rhombohedral Ta$_3$TiMg$_3$N$_8$ (R-3m, #166) / r²SCAN+SOC / mean density of states in a window of roughly ±0.4 eV centred on E$_F$ 0.169 states/eV per atom
Yb3InC (Pm-3m), Mg substituting for In, 1 in 8 / GGA-PBEsol (remark: doubtful) / mean density of states in a window of roughly ±0.4 eV centred on E$_F$ 5.237 states/eV per atom
orthorhombic Ag$_3$Au$_{13}$ (Amm2, #38) / r2SCAN meta-GGA (remark: doubtful) / mean density of states in a window of roughly ±0.4 eV centred on E$_F$ 0.253 states/eV per atom
tetragonal TaNbGe$_2$Sb$_2$ (P4mm, #99) / LAK / mean density of states in a window of roughly ±0.4 eV centred on E$_F$ 0.230 states/eV per atom
tetragonal Ag$_3$SiTe$_4$ (I-42m, #121), substitutional Se on the Te site, substituted fraction x = 1/16 / HSE03 / mean density of states in a window of roughly ±0.4 eV centred on E$_F$ 0.477 states/eV per atom
monoclinic W$_2$TaZrC$_4$ (P2$_1$/m, #11) / HSE06 hybrid DFT / mean density of states in a window of roughly ±0.4 eV centred on E$_F$ 0.183 states/eV per atom
tetragonal SnSc$_2$Mg (P4/mmm, #123), substitutional Sb on the Sn site, substituted fraction x = 1/8 / GAM / mean density of states in a window of roughly ±0.4 eV centred on E$_F$ 1.010 states/eV per atom
tetragonal CuAu$_4$ (I4/mmm, #139), substitutional Pt on the Au site (next to 8 Au and 4 Cu), substituted fraction x = 1/20 / GGA-PBEsol (remark: doubtful: the k-mesh, or the interpolation on it, may be too coarse) / mean density of states in a window of roughly ±0.4 eV centred on E$_F$ 0.268 states/eV per atom